With DFT-HSE06, we obtain for the Y<sub>Hf</sub>-La<sub>Hf</sub> complex in ferroelectric orthorhombic HfO<sub>2</sub> (most stable geometry for each charge state) (remark: the pair may not be bound; not checked against measurements) a hydrostatic strain-induced shift in formation energy for charge state q = -2 at ΔV/V = -1.5%, with E<sub>F</sub> at the valence band maximum of 475 meV, a hydrostatic strain-induced shift in formation energy for charge state q = -2 at ΔV/V = +1.5%, with E<sub>F</sub> at the valence band maximum of -451 meV, a strain-induced shift in formation energy under -2% in-plane biaxial strain on (001), q = -2, E<sub>F</sub> = E<sub>VBM</sub> of 778 meV, a strain-induced shift in formation energy under +2% in-plane biaxial strain on (001), q = -2, E<sub>F</sub> = E<sub>VBM</sub> of -761 meV, a ΔE<sub>f</sub> (q = -2, E<sub>F</sub> = E<sub>VBM</sub>) at -1% strain under uniaxial stress along [100] of 78 meV and a ΔE<sub>f</sub> (q = -2, E<sub>F</sub> = E<sub>VBM</sub>) at +1% strain under uniaxial stress along [100] of -74 meV.